Calculated properties

## Sc2Ga3 [Immm]
r2SCAN results
formation energy: -0.59 eV per atom

## LaZrCo2Ge2 [P-3m1]
r2SCAN results
formation energy: -0.63 eV per atom

## Pb3ZnSSe3 [Cm]
rSCAN results
remark: doubtful: it includes the strain energy of another functional's geometry
formation energy: -0.64 eV per atom

## IrCu2Al3 [P-3m1]
MACE-MPA-0 (machine-learned potential) results
formation energy: -0.47 eV per atom

## Ta5V4Co [P4/mmm]
PET-OMat-S (machine-learned potential) results
formation energy: -0.03 eV per atom

## CoRuP2 [P21/m]
r2SCAN results
formation energy: -0.56 eV per atom

## V2Ta3Si4 [P21/c]
LDA results
remark: doubtful: it includes the strain energy of another functional's geometry
formation energy: -0.58 eV per atom

## Ba2Mg4Cu2ZnCd [P4mm]
HSE06 results
formation energy: -0.11 eV per atom

## Lu6In2O [Fm-3m]
r2SCAN results
formation energy: -0.94 eV per atom

## Hf2ZrSnS8 [P1], P1 order
SevenNet-l3i5+D3(BJ) (machine-learned potential) results
formation energy: -1.38 eV per atom

## Ta2CoMo6 [C2/m]
r2SCAN results
formation energy: 0.02 eV per atom

## Cs2ZrClBr5 [I4mm]
PET-OMat-S (machine-learned potential) results
formation energy: -1.90 eV per atom